| Compound | Symmetry | Case | Functional | κL ∥ a (within one 100 nm grain) [W/m-K] | b-axis κph within one 100 nm crystallite [W/m-K] | κL ∥ c (within one 100 nm grain) [W/m-K] |
|---|---|---|---|---|---|---|
| Y3ScS6 | P21/m | at 600 K | r2SCAN | 1.3 | 2.0 | 1.3 |